Calculations on a sheet of MgB2F8 in C2/m, #12 (2 layers thick) with r2SCAN+D3(BJ) yield an ionization energy of 11.00 eV.
Calculations on Rh4Co(001) in C2/m, #12 (5.6 Å thick film) with SOGGA yield a mean density of states in a window of roughly ±0.2 eV centred on EF of 2.049 states/eV per atom, a degree of spin polarisation around EF of -2.10 % and a largest on-site spin moment of 1.739 Bohr magnetons.